{"formula": "bare (110) face of molybdenum", "case": "reaction C8H17S* + H2 → OctSH + H* at a full inhibitor layer of 1-octanethiol (bound by OctSH → C8H17S* + ½ H2; 5.9 per nm²), cell footprint 1.54 nm²", "xc": "RPBE//r²SCAN+rVV10", "remark": "r2SCAN+rVV10 missed its lab check on layers' densities and losses", "reaction energy from the separated reactants to the adsorbed products [eV]": 0.54, "ΔE_rxn (separated reactants → separated products) [eV]": -0.82, "desorption energy E_des of the gas-phase product [eV]": -1.37}
{"formula": "β-Si3N4(0001) with 6.0 OH and 6.0 NH per nm², carrying the product of Ru(chd)(CO)3 → Ru(chd)(CO)2* + CO", "case": "reaction Ru(chd)(CO)2* + H2 → RuH(CO)2(chd·H)* (and then RuC8H10O2 leaves to the gas), 1.50 nm² cell", "xc": "optB88-vdW//r²SCAN+rVV10", "remark": "not checked against measurements; the reference surface relaxed to a lower form; the slab has a lower form", "reaction energy from the separated reactants to the adsorbed products [eV]": -0.43, "ΔE_rxn (separated reactants → separated products) [eV]": 0.46, "desorption energy E_des of the gas-phase product [eV]": 0.89}
{"formula": "amine-functionalized monoclinic HfO₂(001) bearing 3.8 bridging NH₂ and 3.8 bridging OH groups per square nanometer", "case": "reaction [C4H9S]* + HfCl4 → Cl* + [C4H9S]HfCl3 at a full inhibitor layer of butanethiol (bound by BuSH + NH2* → C4H9S* + NH3; 3.8 per nm²), cell footprint 1.06 nm²", "xc": "HSE06-D3(BJ)//r²SCAN+rVV10", "remark": "not checked against measurements; in the adsorbed product the ligand only bridges to the surface; the slab has a lower form", "reaction energy from the separated reactants to the adsorbed products [eV]": 0.06}
{"formula": "Mo native oxide, modeled as a-MoO₃ with 4.1 OH/nm²", "case": "reaction Ru(EtCp)2 → C14H17Ru* + H* (by C-H scission; Ru(EtCp)2 = bis(ethylcyclopentadienyl)ruthenium) at a full inhibitor layer of pyridine (bound by pyridine → C5H4N* + H*; 2.0 per nm²), cell footprint 1.46 nm²", "xc": "r²SCAN+rVV10", "remark": "not checked against measurements; a structure isn't fully relaxed; its electronic state is in doubt; one patch of a glass that a learned potential made", "reaction energy from the separated reactants to the adsorbed products [eV]": 1.38}
{"formula": "bare (111) face of copper", "case": "reaction [C2H3O2]* + HfCp2Me2 → Me* + [C2H3O2]Hf(C5H5)2Me* (HfCp2Me2 = bis(cyclopentadienyl)dimethylhafnium) at a full inhibitor layer of acetic acid (bound by AcOH → C2H3O2* + ½ H2; 6.7 per nm²), less one molecule per cell,, cell footprint 1.48 nm²", "xc": "rev-vdW-DF2//r²SCAN+rVV10", "remark": "not checked against measurements", "reaction energy from the separated reactants to the adsorbed products [eV]": -1.13}
{"formula": "bare Ru(0001)", "case": "reaction [C4H9S]* + HfCp2Me2 → Me* + [C4H9S]Hf(C5H5)2Me (HfCp2Me2 = bis(cyclopentadienyl)dimethylhafnium) at a full inhibitor layer of butanethiol (bound by BuSH → C4H9S* + ½ H2; 5.7 per nm²), less one molecule per cell,, 1.57 nm² cell", "xc": "r²SCAN+rVV10", "remark": "not checked against measurements", "reaction energy from the separated reactants to the adsorbed products [eV]": 2.33}
{"formula": "(101) face of α-cristobalite (SiO₂) bearing 4.9 OCH₃ groups per square nanometer", "case": "reaction MoCl5 → MoCl4* + Cl* (opening one of the surface's Si-O bonds), cell footprint 1.63 nm²", "xc": "HSE06-D3(BJ)//r²SCAN+rVV10", "remark": "not checked against measurements", "reaction energy from the separated reactants to the adsorbed products [eV]": 0.94}
{"formula": "bare (110) face of tungsten", "case": "reaction C3H9Si* → CH3* + C2H6Si* at a full inhibitor layer of chlorotrimethylsilane (bound by SiMe3Cl → SiC3H9* + Cl*; 2.0 per nm²), cell footprint 1.48 nm²", "xc": "rev-vdW-DF2//r²SCAN+rVV10", "remark": "r2SCAN+rVV10 missed its lab check on layers' densities and losses; the products may lie far above their lowest places", "energy change of reaction, with the products still adsorbed [eV]": 0.47}
{"formula": "amorphous WO₃ with 4.1 OH/nm² (model of the native oxide on W)", "case": "reaction O-H* + MoO2Cl2 → O-MoO2Cl* + HCl at a full inhibitor layer of 3-hexyne (bound by hexyne + H* → C6H11*; 2.7 per nm²), less one molecule per cell,, cell footprint 1.46 nm²", "xc": "HSE06-D3(BJ)//r²SCAN+rVV10", "remark": "not checked against measurements; one patch of a glass that a learned potential made", "reaction energy from the separated reactants to the adsorbed products [eV]": -0.35, "ΔE_rxn (separated reactants → separated products) [eV]": -0.02}
{"formula": "amorphous Al₂O₃ bearing 7.2 fluorine atoms per square nanometer", "case": "reaction F* + Hf(NEtMe)4 → NEtMe* + HfF(NEtMe)3 (Hf(NEtMe)4 = tetrakis(ethylmethylamido)hafnium), cell footprint 2.22 nm²", "xc": "optB88-vdW//r²SCAN+rVV10", "remark": "not checked against measurements; one patch of a glass that a learned potential made; the slab has a lower form", "reaction energy from the separated reactants to the adsorbed products [eV]": -1.58, "ΔE_rxn (separated reactants → separated products) [eV]": -0.34, "desorption energy E_des of the gas-phase product [eV]": 1.24}
{"formula": "Si(100)-(2×1):NH₂,H (one pair per dimer, NH₂ confined to one side of the dimer row)", "case": "reaction Si-H* + RuO4 → Si-(RuO4·H)*, cell footprint 1.18 nm²", "xc": "HSE06-D3(BJ)//r²SCAN+rVV10", "remark": "not checked against measurements", "ΔE_rxn (separated reactants → adsorbed products, surface annealed) [eV]": -4.86}
{"formula": "H/Si₀.₅Ge₀.₅(100)-(2×1) (two H per dimer, one on each atom)", "case": "reaction Si-H* + GeCl4 → Si-Cl* + GeHCl3, cell footprint 1.22 nm²", "xc": "HSE06-D3(BJ)//r²SCAN+rVV10", "remark": "not checked against measurements; one random arrangement of the alloy", "reaction energy from the separated reactants to the adsorbed products [eV]": -0.86, "ΔE_rxn (separated reactants → separated products) [eV]": -0.46, "desorption energy E_des of the gas-phase product [eV]": 0.40}
{"formula": "N-MoOCl₃* on AlN(0001) (surface Al terminated by 75% NH₂ and 25% NH₃), formed by reaction of MoOCl₄ with N-H* and elimination of HCl", "case": "reaction MoOCl3* + H2 → MoHOCl2* + HCl, cell footprint 1.00 nm²", "xc": "ωB97M-V//r²SCAN+rVV10", "remark": "not checked against measurements; the polar slab has an unscreened field; the precursor's own reaction is doubtful", "reaction energy from the separated reactants to the adsorbed products [eV]": 0.42, "ΔE_rxn (separated reactants → separated products) [eV]": 0.68, "desorption energy E_des of the gas-phase product [eV]": 0.27}
{"formula": "bare TiN(100)", "case": "reaction MoO2Cl2 → MoO2Cl* + Cl* at a full inhibitor layer of 1-octanethiol (bound by OctSH → C8H17S* + ½ H2; 5.6 per nm²), 1.78 nm² cell", "xc": "rev-vdW-DF2//r²SCAN+rVV10", "remark": "not checked against measurements; other bonds change too", "reaction energy from the separated reactants to the adsorbed products [eV]": -0.49}
{"formula": "bare C54-TiSi2(001)", "case": "reaction C5H7O2* + H2 → Hacac + H* at a full inhibitor layer of acetylacetone (enol) (bound by Hacac → C5H7O2* + H*; 2.6 per nm²), 1.57 nm² cell", "xc": "r²SCAN+rVV10", "remark": "this method missed its lab check on layers' densities and losses; the slab has a lower form", "ΔE_rxn (separated reactants → separated products) [eV]": 2.46}